Hf2 Mo2 N7 Ti3 in R3m by DFT (r2SCAN) => ΔHf -1.4 eV per atom
In4GeSb2Te in I-42m by DFT (LDA) => ΔHf -0.1 eV per atom
Hf1 Se6 W1 Zr1 in P312 by PET-OMat-S (machine-learned potential) (remark: doubtful: it includes the strain energy of another functional's geometry) => ΔHf -0.9 eV per atom
Se1 Ti3 in Cmcm by hybrid DFT (HSE06) => ΔHf -0.7 eV per atom
Au5 Sb1 Sn1 in P4/mmm by hybrid DFT (HSE06) (remark: doubtful: it includes the strain energy of another functional's geometry) => ΔHf 0.0 eV per atom
LuCrB4 in Cmmm by PET-OMat-S (machine-learned potential) => ΔHf -0.7 eV per atom
ZnTl3AsSe4 in P1 by PET-MAD-S 1.6+D3(BJ) (machine-learned potential) => ΔHf -0.3 eV per atom
Al1 K1 S1 Te1 in I2_12_12_1 by DFT (r2SCAN) (remark: doubtful: it includes the strain energy of another functional's geometry) => ΔHf -1.2 eV per atom
Ti3Si in Pm-3n by DFT (PBEsol) => ΔHf -0.5 eV per atom
Ta5Al3 in I4/mcm by DFT (r2SCAN) => ΔHf -0.3 eV per atom
CaMg2CdTe3Se in P1 by hybrid DFT (HSE06) => ΔHf -1.1 eV per atom
MnP-type WP in Pnma by MACE-MPA-0 (machine-learned potential) => ΔHf -0.4 eV per atom